At the HSE level, the neutral hydrogen interstitial in NbCo4Au [F-43m] (24-atom supercell, elemental reference states) (remark: doubtful: it includes the strain energy of another functional's geometry) shows a formation energy of -0.08 eV.
According to HSE, a neutral copper-on-hafnium antisite defect in Hf3PtCu2Zn3 [P31m] (27-atom supercell, elemental reference states) (remark: doubtful: it includes the strain energy of another functional's geometry) has a formation energy of 1.51 eV.
According to SCAN+rVV10, a neutral chlorine vacancy in ZrBr2Cl [Amm2] (32-atom supercell, elemental reference states) (remark: doubtful: it includes the strain energy of another functional's geometry) has a formation energy of 4.54 eV.
At the r²SCAN+rVV10 level, a neutral iridium-on-nickel antisite defect in CaIrNi [C2/m] (36-atom supercell, elemental reference states) (remark: doubtful: it includes the strain energy of another functional's geometry) shows a formation energy of -0.55 eV.
At the MACE-MPA-0 (machine-learned potential) level, a neutral nickel vacancy (site 3 of 4) in Ca3Ni8In [R3m] (36-atom supercell, elemental reference states) shows a formation energy of 1.26 eV.
At the r²SCAN+rVV10+SOC level, a neutral Ta vacancy in Hf2TaAu [P4/mmm] (32-atom cell, from the pure elements) (remark: doubtful: it includes the strain energy of another functional's geometry) shows a formation energy of 2.31 eV.
According to optB86b-vdW, the neutral lithium interstitial in SrBi2O6 [P6_3/mcm] (36-atom supercell, elemental reference states) (remark: doubtful: it includes the strain energy of another functional's geometry) has a formation energy of -2.77 eV.
According to PET-MAD-S 1.6 (machine-learned potential), a neutral gallium vacancy in AuGa2Se4 [P-42m] (28-atom supercell, elemental reference states) has a formation energy of 2.55 eV.
At the GGA-PBEsol level, a neutral N vacancy (next to 4 Al) in GaAl2N3 [P31m] (36-atom cell, from the pure elements) shows a formation energy of 6.15 eV.
At the SOGGA11 level, a neutral Pd-on-Pt antisite in MgPtPdAg [Pmmm] (32-atom cell, from the pure elements) (remark: doubtful: it includes the strain energy of another functional's geometry) shows a formation energy of 0.06 eV.
At the HSE level, a neutral platinum-on-sulfur antisite defect (site 2 of 4) in NbSnPt2S8 [C2/m] (24-atom supercell, elemental reference states) (remark: doubtful: it includes the strain energy of another functional's geometry) shows a formation energy of 0.96 eV.
According to MACE-MPA-0 (machine-learned potential), a neutral Cu vacancy (next to 8 Cu and 4 Pd) in RhPdCu6 [P4/mmm] (32-atom cell, from the pure elements) has a formation energy of 1.10 eV.
According to r²SCAN, a neutral tellurium vacancy (site 5 of 7) in CdZn6Te7 [R3m] (42-atom supercell, elemental reference states) has a formation energy of 3.34 eV.
At the HSE level, a neutral yttrium-on-copper antisite defect in YPt2Cu [P4/mmm] (32-atom supercell, elemental reference states) (remark: doubtful: it includes the strain energy of another functional's geometry) shows a formation energy of 0.33 eV.
At the OFR2 level, a neutral iron vacancy (site 3 of 3) in Fe5Pt3 [Cmmm] (32-atom host supercell, Pt-rich regime) (remark: doubtful: it includes the strain energy of another functional's geometry) shows a formation energy of 1.40 eV.
At the GGA-PBEsol level, a neutral hafnium vacancy (next to 12 Al, 1 Hf and 3 Sc) in ScHf3Al8 [P3m1] (36-atom supercell, elemental reference states) shows a formation energy of 2.44 eV.
According to LDA, a neutral P vacancy (site 4 of 4) in In2GaBP4 [Pm] (32-atom cell, from the pure elements) (remark: doubtful: it includes the strain energy of another functional's geometry) has a formation energy of 1.60 eV.
At the GGA-PBEsol level, a neutral Y-on-Mg antisite in MgY2N [P63/mmc] (32-atom cell, from the pure elements) shows a formation energy of 0.05 eV.
According to HSE06+D3(BJ), a neutral tin vacancy (site 3 of 3) in TiSn3S6Se2 [P3m1] (36-atom supercell, elemental reference states) (remark: doubtful: it includes the strain energy of another functional's geometry) has a formation energy of 5.16 eV.
According to HSE, a neutral carbon vacancy (next to 3 Si and 1 Sn) in SnSi6C2Ge5 [P1] (28-atom supercell, elemental reference states) (remark: doubtful: it includes the strain energy of another functional's geometry) has a formation energy of -0.43 eV.
At the GGA-PBEsol level, a neutral germanium-on-cobalt antisite defect in PdPtCo2Ge2 [P4mm] (24-atom supercell, elemental reference states) shows a formation energy of 0.21 eV.
At the GGA-PBEsol level, a neutral native indium interstitial in InGaAl3P5 [Cm] (30-atom supercell, elemental reference states) shows a formation energy of 3.99 eV.
According to mBEEF, a neutral selenium-on-antimony antisite defect in Ag3SbSe3 [R-3] (28-atom supercell, elemental reference states) (remark: doubtful: it includes the strain energy of another functional's geometry) has a formation energy of 2.00 eV.
At the SG4 level, a neutral mercury-on-barium antisite defect (7-fold site) in Ba2HgSb2 [Cmc2_1] (30-atom supercell, elemental reference states) (remark: doubtful: it includes the strain energy of another functional's geometry) shows a formation energy of 3.00 eV.